DFT (r2SCAN) gives ZrCoGa5 (P4/mmm) (on the lattice of LuCoGa5) a mean distance to the nearest neighbour of 2.576 Å and a mean distance from the Zr site to its 12 nearest neighbours of 2.918 Å.
DFT (r2SCAN) predicts that calcium iridium oxide (Ca₃Ir₂O₆) (R3̄c) (on the lattice of Ca3Co2O6) has a mean distance to the nearest neighbour of 2.108 Å and a mean distance from the Ir site to its 6 nearest neighbours of 2.064 Å.
DFT (r2SCAN) gives TiNb2AlC2 (P63/mmc) (on the lattice of HfNb2AlC2) a mean distance to the nearest neighbour of 2.318 Å and a mean distance from the Ti site to its 6 nearest neighbours of 2.238 Å.
DFT (r2SCAN) gives the Cd-Sn-Bi compound CdSnBi₂ (Pmmn) (on the lattice of HgSnBi2) a mean distance to the nearest neighbour of 3.102 Å and a mean distance from the Cd site to its 8 nearest neighbours of 3.256 Å.